r2SCAN predicts that β-Ga2O3 (C2/m) (-4.5% biaxial strain in the (001) plane) has a mean lattice thermal conductivity at 300 K of 20.47 W/(m K) and a mean lattice thermal conductivity at 300 K with a single isotope of each element of 20.74 W/(m K). When unstrained Ga2O3 (β, C2/m) is measured, the thermal conductivity is 0.2 W/(cm K). PET-OMAD-S+D3(BJ) (machine-learned potential) predicts that IGZO (R3m, #160) (+1% uniaxial strain along [0001]) has a mean lattice thermal conductivity at 300 K of 18.91 W/(m K), a lattice thermal conductivity across the c axis at 300 K of 23.05 W/(m K), a lattice thermal conductivity along the c axis at 300 K of 10.64 W/(m K) and a mean lattice thermal conductivity at 300 K with a single isotope of each element of 19.40 W/(m K). r2SCAN gives AsB₄Sb₃ (P4̄3m, #215) a mean lattice thermal conductivity at 300 K of 198.2 W/(m K) and a mean lattice thermal conductivity at 300 K with a single isotope of each element of 288.7 W/(m K). PBEsol gives BiSbTl₂ (I4̄2d, #122) (remark: doubtful; metallic, and in good metals electrons carry most of the heat; the lattice part leaves out scattering by electrons, so may be too high) a mean lattice thermal conductivity at 300 K of 0.437 W/(m K), a lattice thermal conductivity across the c axis at 300 K of 0.438 W/(m K), a lattice thermal conductivity along the c axis at 300 K of 0.436 W/(m K) and a mean lattice thermal conductivity at 300 K with a single isotope of each element of 0.437 W/(m K). PET-OMat-S (machine-learned potential) predicts that Ge₅Si (Imm2, #44) has a mean lattice thermal conductivity at 300 K of 37.79 W/(m K) and a mean lattice thermal conductivity at 300 K with a single isotope of each element of 42.21 W/(m K). r2SCAN predicts that Mg₃NSb (Pm3̄m, #221) has a mean lattice thermal conductivity at 300 K of 9.155 W/(m K) and a mean lattice thermal conductivity at 300 K with a single isotope of each element of 9.411 W/(m K). PET-OMat-S (machine-learned potential) gives ordered MgS₀.₅Se₀.₅ (I4̄2d, #122) a mean lattice thermal conductivity at 300 K of 11.00 W/(m K), a lattice thermal conductivity across the c axis at 300 K of 11.11 W/(m K), a lattice thermal conductivity along the c axis at 300 K of 10.79 W/(m K) and a mean lattice thermal conductivity at 300 K with a single isotope of each element of 11.46 W/(m K). PBEsol predicts that Al₂GaN₃ (Immm, #71) (remark: doubtful: two programs disagree under PBEsol) has a mean lattice thermal conductivity at 300 K of 24.75 W/(m K) and a mean lattice thermal conductivity at 300 K with a single isotope of each element of 24.91 W/(m K).